amorphous Cu80N20, melt-quenched by r2SCAN on PBEsol geometries (remark: some light atoms bonded to each other; partly a metal with trapped N2 molecules; its elements have begun to separate, so it may depend on the cell's size; not fully relaxed; a learned potential made the glass) => approximate relative weight of Cu states in the projected DOS at EF 87 %, approximate relative weight of N states in the projected DOS at EF 13 %
tungsten monocarbide [P-6m2, hexagonal], random distribution of Cl on the C sublattice, 5.9 per 100 lattice sites, or 12% of the C sites by r2SCAN on PBEsol geometries => rough proportion of the projected density of states (PDOS) at the Fermi energy due to tungsten 96 %, rough proportion of the projected density of states (PDOS) at the Fermi energy due to carbon 3 %, rough proportion of the projected density of states (PDOS) at the Fermi energy due to chlorine 1 %
trinickel silicide [Pm-3m, cubic], random distribution of nickel vacancies, 5.8 per 100 lattice sites, or 8% of the Ni sites by r2SCAN on PBEsol geometries => rough proportion of the projected density of states (PDOS) at the Fermi energy due to silicon 1 %, rough proportion of the projected density of states (PDOS) at the Fermi energy due to nickel 99 %
aluminium [Fm-3m, cubic], nitrogen atoms inserted at random interstitial positions, 5.8 per 100 lattice sites by r2SCAN on PBEsol geometries => rough proportion of the projected density of states (PDOS) at the Fermi energy due to aluminum 93 %, rough proportion of the projected density of states (PDOS) at the Fermi energy due to nitrogen 7 %
Mo [Im-3m], randomly placed interstitial N atoms, 12.0 per 100 lattice sites by r2SCAN on PBEsol geometries => rough proportion of the projected density of states (PDOS) at the Fermi energy due to molybdenum 99 %, rough proportion of the projected density of states (PDOS) at the Fermi energy due to nitrogen 1 %
dimolybdenum nitride [I4₁/amd, tetragonal], random distribution of C on the N sublattice, 3.1 per 100 lattice sites, or 9% of the N sites by r2SCAN on PBEsol geometries (remark: the perfect host distorts too; even the perfect host changes shape in PBEsol, so it may not keep this structure) => rough proportion of the projected density of states (PDOS) at the Fermi energy due to molybdenum 96 %, rough proportion of the projected density of states (PDOS) at the Fermi energy due to nitrogen 4 %, rough proportion of the projected density of states (PDOS) at the Fermi energy due to carbon 0.0 %
zirconium disilicide [Cmcm, orthorhombic], oxygen atoms inserted at random interstitial positions, 2.9 per 100 lattice sites by r2SCAN on PBEsol geometries => rough proportion of the projected density of states (PDOS) at the Fermi energy due to zirconium 68 %, rough proportion of the projected density of states (PDOS) at the Fermi energy due to silicon 30 %, rough proportion of the projected density of states (PDOS) at the Fermi energy due to oxygen 1 %
rhodium aluminide [Pm-3m, cubic], random distribution of Al on the Rh sublattice, 11.8 per 100 lattice sites, or 24% of the Rh sites by r2SCAN on PBEsol geometries (remark: a cell changed shape, which a film might not allow) => rough proportion of the projected density of states (PDOS) at the Fermi energy due to rhodium 89 %, rough proportion of the projected density of states (PDOS) at the Fermi energy due to aluminum 11 %
titanium(IV) carbide [Fm-3m, cubic], random distribution of H on the C sublattice, 5.8 per 100 lattice sites, or 12% of the C sites by r2SCAN on PBEsol geometries => rough proportion of the projected density of states (PDOS) at the Fermi energy due to titanium 89 %, rough proportion of the projected density of states (PDOS) at the Fermi energy due to carbon 11 %, rough proportion of the projected density of states (PDOS) at the Fermi energy due to hydrogen 0.0 %
titanium monoaluminide [P4/mmm, tetragonal], oxygen atoms inserted at random interstitial positions, 2.9 per 100 lattice sites by r2SCAN on PBEsol geometries => rough proportion of the projected density of states (PDOS) at the Fermi energy due to titanium 98 %, rough proportion of the projected density of states (PDOS) at the Fermi energy due to aluminum 2 %, rough proportion of the projected density of states (PDOS) at the Fermi energy due to oxygen 1 %
tungsten silicide [I4/mmm, tetragonal], hydrogen atoms inserted at random interstitial positions, 5.8 per 100 lattice sites by r2SCAN on PBEsol geometries => rough proportion of the projected density of states (PDOS) at the Fermi energy due to tungsten 66 %, rough proportion of the projected density of states (PDOS) at the Fermi energy due to silicon 34 %, rough proportion of the projected density of states (PDOS) at the Fermi energy due to hydrogen 0.0 %
iridium [Fm-3m, cubic], random distribution of Si on the Ir sublattice, 5.8 per 100 lattice sites by r2SCAN on PBEsol geometries => rough proportion of the projected density of states (PDOS) at the Fermi energy due to iridium 100 %, rough proportion of the projected density of states (PDOS) at the Fermi energy due to silicon 0.0 %
tantalum disilicide [P6₂22, hexagonal], random distribution of tantalum vacancies, 3.2 per 100 lattice sites, or 10% of the Ta sites by r2SCAN on PBEsol geometries => rough proportion of the projected density of states (PDOS) at the Fermi energy due to tantalum 79 %, rough proportion of the projected density of states (PDOS) at the Fermi energy due to silicon 21 %
cobalt disilicide [Fm-3m, cubic], random distribution of B on the Si sublattice, 2.9 per 100 lattice sites, or 4% of the Si sites by r2SCAN on PBEsol geometries => rough proportion of the projected density of states (PDOS) at the Fermi energy due to cobalt 79 %, rough proportion of the projected density of states (PDOS) at the Fermi energy due to silicon 20 %, rough proportion of the projected density of states (PDOS) at the Fermi energy due to boron 1 %
HfN [Fm-3m], randomly placed O atoms on N sites, 2.9 per 100 lattice sites, or 6% of the N sites by r2SCAN on PBEsol geometries => rough proportion of the projected density of states (PDOS) at the Fermi energy due to hafnium 83 %, rough proportion of the projected density of states (PDOS) at the Fermi energy due to nitrogen 16 %, rough proportion of the projected density of states (PDOS) at the Fermi energy due to oxygen 1 %
trivanadium silicide [Pm-3n, cubic], random distribution of vanadium vacancies, 6.2 per 100 lattice sites, or 8% of the V sites by r2SCAN on PBEsol geometries => rough proportion of the projected density of states (PDOS) at the Fermi energy due to vanadium 99 %, rough proportion of the projected density of states (PDOS) at the Fermi energy due to silicon 1 %